gaseous Ti(NMe2)2(OH) (name: bis(dimethylamido)(hydroxo)titanium) was studied in B2GP-PLYP-D3(BJ)//ωB97X-D3(BJ) (remark: not checked against measurements), where its vertical ionization energy equals 5.90 eV and its adiabatic ionization energy equals 5.78 eV.

Within ωB97M-V//ωB97X-D3(BJ), gaseous YH(NHMe)2 (name: hydridobis(methylamido)yttrium) (remark: not checked against measurements) is found to have a vertical ionization energy of 8.33 eV, an adiabatic ionization energy of 7.66 eV, an adiabatic electron affinity (EA_a) of 0.29 eV and a vertical detachment energy (VDE) of the anion of 0.56 eV.

gaseous PbMe4 (name: tetramethyllead) was studied in ωB97M-V//ωB97X-D3(BJ) (remark: not checked against measurements), where its vertical ionization energy equals 9.08 eV and its adiabatic ionization energy equals 8.15 eV.

Within r2SCAN-D4//ωB97X-D3(BJ), gaseous Si(SiCl3)Cl (name: chloro(trichlorosilyl)silicon) (remark: this method's mean absolute error is over its lab check's limit) is found to have a vertical ionization energy of 8.68 eV.

gaseous V(SiH3)3 (name: tris(silyl)vanadium) was studied in ωB97M-V//ωB97X-D3(BJ) (remark: not checked against measurements), where its vertical ionization energy equals 7.17 eV, its adiabatic ionization energy (AIE) including structural rearrangement of the cation equals 5.68 eV, its VEA equals 1.00 eV and its adiabatic electron affinity (EA_a) equals 2.74 eV.

Within PBE0-D3(BJ)//ωB97X-D3(BJ), gaseous GeO2 (name: germanium dioxide) is found to have a vertical ionization energy of 11.80 eV.

gaseous CoHF (name: fluorohydridocobalt) was studied in r2SCAN-D4//ωB97X-D3(BJ) (remark: not checked against measurements), where its vertical ionization energy equals 10.67 eV, its adiabatic ionization energy equals 10.15 eV, its VEA equals 1.82 eV, its adiabatic electron affinity (EA_a) equals 1.84 eV and its vertical detachment energy (VDE) of the anion equals 1.92 eV.

gaseous SbEt3 (name: triethylantimony) was studied in r2SCAN-D4//ωB97X-D3(BJ) (remark: not checked against measurements), where its vertical ionization energy equals 7.87 eV and its adiabatic ionization energy equals 7.44 eV.

Within B2GP-PLYP-D3(BJ)//ωB97X-D3(BJ), gaseous Sb(OH)3 (name: trihydroxoantimony) (remark: not checked against measurements) is found to have a vertical ionization energy of 10.49 eV, an adiabatic ionization energy of 9.76 eV, an adiabatic electron affinity (EA_a) of 0.15 eV and a vertical detachment energy (VDE) of the anion of 1.83 eV.

gaseous SiCl3(NEt2) (name: trichloro(diethylamino)silane) was studied in r2SCAN-D4//ωB97X-D3(BJ) (remark: not checked against measurements), where its vertical ionization energy equals 8.56 eV, its adiabatic ionization energy equals 8.08 eV, its adiabatic electron affinity (EA_a) equals 0.37 eV and its vertical detachment energy (VDE) of the anion equals 2.37 eV.

gaseous Rh(allyl)(CO)2 (name: (allyl)dicarbonylrhodium) was studied in r2SCAN-D4//ωB97X-D3(BJ) (remark: not checked against measurements), where its vertical ionization energy equals 8.16 eV, its adiabatic ionization energy equals 8.06 eV, its adiabatic electron affinity (EA_a) equals 0.60 eV and its vertical detachment energy (VDE) of the anion equals 1.16 eV.

gaseous Rh(acac)(chd) (name: (acetylacetonato)(1,3-cyclohexadiene)rhodium) was studied in ωB97M-V//ωB97X-D3(BJ) (remark: not checked against measurements), where its vertical ionization energy equals 7.26 eV, its adiabatic ionization energy equals 6.96 eV, its adiabatic electron affinity (EA_a) equals 0.17 eV and its vertical detachment energy (VDE) of the anion equals 0.84 eV.

gaseous GeH2Me2 (name: dimethylgermane) was studied in ωB97M-V//ωB97X-D3(BJ) (remark: not checked against measurements), where its vertical ionization energy equals 10.70 eV and its adiabatic ionization energy equals 9.60 eV.

gaseous NiOI (name: iodooxonickel) was studied in ωB97M-V//ωB97X-D3(BJ) (remark: not checked against measurements; includes a large, rough spin-orbit shift; spin-contaminated), where its vertical ionization energy equals 9.56 eV.

gaseous HMe-amd (name: N,N'-dimethylacetamidine) was studied in PBE0-D3(BJ)//ωB97X-D3(BJ), where its vertical ionization energy equals 8.09 eV and its adiabatic ionization energy equals 7.68 eV.

gaseous Ta(NEt)Cl3 (name: trichloro(ethylimido)tantalum) was studied in B2GP-PLYP-D3(BJ)//ωB97X-D3(BJ) (remark: not checked against measurements), where its vertical ionization energy equals 9.97 eV, its adiabatic ionization energy equals 9.39 eV, its VEA equals 0.55 eV, its adiabatic electron affinity (EA_a) equals 0.98 eV and its vertical detachment energy (VDE) of the anion equals 1.54 eV.

Within ωB97M-V//ωB97X-D3(BJ), gaseous MnBr2 (name: manganese dibromide) (remark: not checked against measurements; spin-contaminated) is found to have a vertical ionization energy of 10.36 eV and an adiabatic ionization energy of 10.28 eV.

Within PBE0-D3(BJ)//ωB97X-D3(BJ), gaseous GeMe3(NEt2) (name: (diethylamino)trimethylgermane) (remark: not checked against measurements) is found to have a vertical ionization energy of 7.32 eV and an adiabatic ionization energy of 6.89 eV.

Within r2SCAN-D4//ωB97X-D3(BJ), gaseous C5Me5 (name: pentamethylcyclopentadienyl radical) (remark: not checked against measurements) is found to have a vertical ionization energy of 6.81 eV, a VEA of 0.93 eV and a vertical detachment energy (VDE) of the anion of 1.35 eV.

gaseous Mg(OAc)2 (name: bis(acetato)magnesium) was studied in r2SCAN-D4//ωB97X-D3(BJ) (remark: not checked against measurements), where its vertical ionization energy equals 9.83 eV and its adiabatic ionization energy (AIE) including structural rearrangement of the cation equals 9.72 eV.

Within r2SCAN-D4//ωB97X-D3(BJ), gaseous MoCl3(NCMe) (name: (acetonitrile)trichloromolybdenum) (remark: not checked against measurements) is found to have a vertical ionization energy of 7.61 eV, an adiabatic ionization energy of 6.72 eV, a VEA of 1.24 eV, an adiabatic electron affinity (EA_a) of 2.16 eV and a vertical detachment energy (VDE) of the anion of 2.72 eV.

Within r2SCAN-D4//ωB97X-D3(BJ), gaseous Hf(OtBu)4 (name: tetrakis(tert-butoxo)hafnium) (remark: not checked against measurements) is found to have a vertical ionization energy of 8.11 eV and an adiabatic ionization energy of 8.17 eV.

gaseous SnBrI3 (name: bromotriiodotin) was studied in B2GP-PLYP-D3(BJ)//ωB97X-D3(BJ) (remark: not checked against measurements), where its vertical ionization energy equals 9.68 eV, its adiabatic ionization energy equals 9.21 eV and its adiabatic electron affinity (EA_a) equals 2.75 eV.

Within B2GP-PLYP-D3(BJ)//ωB97X-D3(BJ), gaseous TiOF2 (name: difluorooxotitanium) (remark: not checked against measurements) is found to have a vertical ionization energy of 12.79 eV, an adiabatic ionization energy of 11.82 eV, a VEA of 1.39 eV, an adiabatic electron affinity (EA_a) of 1.69 eV and a vertical detachment energy (VDE) of the anion of 1.88 eV.